Calculated properties

Compound & Symmetry & Theory & Result \\
\hline
La$_2$BaSe$_4$ & I$\bar{4}$2d & r²SCAN+rVV10 & conduction-band density-of-states effective mass 0.85 m_e; effective conduction band density of states (300 K) 2e+19 per cm³; ΔE to next CB 0.00 eV; hole effective mass 1.0 m_e; density of states effective mass of holes 3.0 m_e; effective DOS N$_v$ (T = 300 K) 1.3e+20 per cm³ \\
ordered Ba$_{0.5}$Sr$_{0.5}$Sb & P$\bar{6}$2m & r²SCAN+rVV10 & conduction-band density-of-states effective mass 1.5 m_e; effective conduction band density of states (300 K) 4.7e+19 per cm³; ΔE to next CB 0.00 eV; hole effective mass 0.61 m_e; density of states effective mass of holes 0.95 m_e; effective DOS N$_v$ (T = 300 K) 2.3e+19 per cm³ \\
Bi2FeF8 & C2/m & r²SCAN+U & conduction-band density-of-states effective mass 1.8 m_e; effective conduction band density of states (300 K) 6.3e+19 per cm³; separation between the lowest conduction band and the next one of the same spin 0.29 eV; hole effective mass 35 m_e; density of states effective mass of holes 20 m_e; effective DOS N$_v$ (T = 300 K) 2.2e+21 per cm³ \\
KLuP2O7 & P21/c & r²SCAN & conduction-band density-of-states effective mass 0.54 m_e; effective conduction band density of states (300 K) 9.9e+18 per cm³; ΔE to next CB 1.13 eV; hole effective mass 11 m_e; density of states effective mass of holes 7.8 m_e; effective DOS N$_v$ (T = 300 K) 5.5e+20 per cm³ \\
Bi$_2$Rh$_2$NbSc & Pmn2$_1$ & r²SCAN & conduction-band density-of-states effective mass 1.4 m_e; effective conduction band density of states (300 K) 4.1e+19 per cm³; ΔE to next CB 0.00 eV; hole effective mass 0.67 m_e; density of states effective mass of holes 1.3 m_e; effective DOS N$_v$ (T = 300 K) 3.8e+19 per cm³ \\
ThNa$_2$GeSe$_4$ & P2/m & r²SCAN+rVV10 & conduction-band density-of-states effective mass 1.3 m_e; effective conduction band density of states (300 K) 3.9e+19 per cm³; ΔE to next CB 0.31 eV; hole effective mass 0.57 m_e; density of states effective mass of holes 0.87 m_e; effective DOS N$_v$ (T = 300 K) 2e+19 per cm³ \\
Co3Sb4O6F6 & R3 & r²SCAN+U & conduction-band density-of-states effective mass 0.94 m_e; effective conduction band density of states (300 K) 2.3e+19 per cm³; separation between the lowest conduction band and the next one of the same spin 0.00 eV; hole effective mass 27 m_e; density of states effective mass of holes 17 m_e; effective DOS N$_v$ (T = 300 K) 1.8e+21 per cm³ \\
Zn2MnSiO6 & P21 & r²SCAN+U & conduction-band density-of-states effective mass 5.7 m_e; effective conduction band density of states (300 K) 3.4e+20 per cm³; separation between the lowest conduction band and the next one of the same spin 0.00 eV; ΔE from CBM to opposite-spin CBM 1.46 eV; hole effective mass 7.8 m_e; density of states effective mass of holes 7.1 m_e \\
Cs2CaRuH6 & P-3m1 & r²SCAN & conduction-band density-of-states effective mass 0.61 m_e; effective conduction band density of states (300 K) 1.2e+19 per cm³; ΔE to next CB 1.27 eV; hole effective mass 6.6 m_e; density of states effective mass of holes 9.6 m_e; effective DOS N$_v$ (T = 300 K) 7.5e+20 per cm³ \\
Pb$_3$P$_2$S$_8$ & P2$_1$3 & r²SCAN+rVV10 & conduction-band density-of-states effective mass 5.3 m_e; effective conduction band density of states (300 K) 3e+20 per cm³; ΔE to next CB 0.00 eV; hole effective mass 4.6 m_e; density of states effective mass of holes 8.3 m_e; effective DOS N$_v$ (T = 300 K) 6e+20 per cm³ \\
TiMn$_3$Ca$_3$SrO$_{12}$ & Amm2 & r²SCAN+U & conduction-band density-of-states effective mass 1.2 m_e; effective conduction band density of states (300 K) 3.4e+19 per cm³; separation between the lowest conduction band and the next one of the same spin 0.03 eV; hole effective mass 1.8 m_e; density of states effective mass of holes 4.7 m_e; effective DOS N$_v$ (T = 300 K) 2.6e+20 per cm³ \\
BeFr$_3$H$_5$ & I4/mcm & r²SCAN & conduction-band density-of-states effective mass 1.8 m_e; effective conduction band density of states (300 K) 6.1e+19 per cm³; ΔE to next CB 0.01 eV; hole effective mass 0.65 m_e; density of states effective mass of holes 0.64 m_e; effective DOS N$_v$ (T = 300 K) 1.3e+19 per cm³ \\
C$_{11}$H$_{13}$FO$_4$ & C2 & r²SCAN+rVV10 & conduction-band density-of-states effective mass 8.9 m_e; effective conduction band density of states (300 K) 6.7e+20 per cm³; ΔE to next CB 0.08 eV; hole effective mass 8.2 m_e; density of states effective mass of holes 11 m_e; effective DOS N$_v$ (T = 300 K) 9.2e+20 per cm³ \\
Ca3Hf2ZrN6 & C2/m & r²SCAN & conduction-band density-of-states effective mass 0.84 m_e; effective conduction band density of states (300 K) 1.9e+19 per cm³; ΔE to next CB 1.26 eV; hole effective mass 0.51 m_e; density of states effective mass of holes 0.87 m_e; effective DOS N$_v$ (T = 300 K) 2e+19 per cm³ \\
HfLa$_2$SrO$_6$ & R3 & r²SCAN & conduction-band density-of-states effective mass 0.68 m_e; effective conduction band density of states (300 K) 1.4e+19 per cm³; ΔE to next CB 0.50 eV; hole effective mass 3.1 m_e; density of states effective mass of holes 9.0 m_e; effective DOS N$_v$ (T = 300 K) 6.8e+20 per cm³ \\
Sn$_2$USrS$_6$ & R3 & r²SCAN+rVV10 & conduction-band density-of-states effective mass 26 m_e; effective conduction band density of states (300 K) 3.2e+21 per cm³; ΔE to next CB 0.19 eV; hole effective mass 3.9 m_e; density of states effective mass of holes 5.2 m_e; effective DOS N$_v$ (T = 300 K) 2.9e+20 per cm³ \\
PdNiZnF$_6$ & P$\bar{3}$1c & r²SCAN+U & conduction-band density-of-states effective mass 4.9 m_e; effective conduction band density of states (300 K) 2.7e+20 per cm³; separation between the lowest conduction band and the next one of the same spin 0.00 eV; ΔE from CBM to opposite-spin CBM 1.82 eV; hole effective mass 3.0 m_e; density of states effective mass of holes 3.0 m_e \\
Ti$_2$Mn$_2$LaSr$_3$O$_{12}$ & P1 & r²SCAN+U & conduction-band density-of-states effective mass 3.7 m_e; effective conduction band density of states (300 K) 1.8e+20 per cm³; separation between the lowest conduction band and the next one of the same spin 0.50 eV; hole effective mass 6.3 m_e; density of states effective mass of holes 6.4 m_e; effective DOS N$_v$ (T = 300 K) 4e+20 per cm³ \\
Sc$_2$ErNa$_3$Se$_6$ & C2/m & r²SCAN & conduction-band density-of-states effective mass 1.6 m_e; effective conduction band density of states (300 K) 5.3e+19 per cm³; ΔE to next CB 0.19 eV; hole effective mass 0.65 m_e; density of states effective mass of holes 1.4 m_e; effective DOS N$_v$ (T = 300 K) 4.1e+19 per cm³ \\
K$_2$B$_{12}$F$_{12}$·4H$_2$O & P$\bar{1}$ & r²SCAN & conduction-band density-of-states effective mass 0.79 m_e; effective conduction band density of states (300 K) 1.8e+19 per cm³; ΔE to next CB 0.47 eV; density of states effective mass of holes 25 m_e; effective DOS N$_v$ (T = 300 K) 3.1e+21 per cm³; E(VB) − E(VB−1) 0.01 eV \\
VGa$_2$Br$_2$Cl$_6$ & P$\bar{3}$ & r²SCAN+U+rVV10 & conduction-band density-of-states effective mass 10 m_e; effective conduction band density of states (300 K) 8.3e+20 per cm³; separation between the lowest conduction band and the next one of the same spin 0.00 eV; density of states effective mass of holes 18 m_e; effective DOS N$_v$ (T = 300 K) 1.9e+21 per cm³; splitting between the top valence band and the next same-spin band 0.06 eV \\
SrAg$_2$TlCl$_8$ & P2/m & r²SCAN+rVV10 & conduction-band density-of-states effective mass 7.9 m_e; effective conduction band density of states (300 K) 5.5e+20 per cm³; separation between the lowest conduction band and the next one of the same spin 1.05 eV; hole effective mass 3.7 m_e; density of states effective mass of holes 8.2 m_e; effective DOS N$_v$ (T = 300 K) 5.9e+20 per cm³ \\
OsBi$_2$SrO$_8$ & Cmmm & r²SCAN & conduction-band density-of-states effective mass 0.48 m_e; effective conduction band density of states (300 K) 8.4e+18 per cm³; ΔE to next CB 0.96 eV; hole effective mass 0.43 m_e; density of states effective mass of holes 1.5 m_e; effective DOS N$_v$ (T = 300 K) 4.6e+19 per cm³ \\
BiCa$_3$P & Pnma & r²SCAN+rVV10 & conduction-band density-of-states effective mass 0.35 m_e; effective conduction band density of states (300 K) 5.1e+18 per cm³; ΔE to next CB 0.00 eV; hole effective mass 0.64 m_e; density of states effective mass of holes 0.72 m_e; effective DOS N$_v$ (T = 300 K) 1.5e+19 per cm³ \\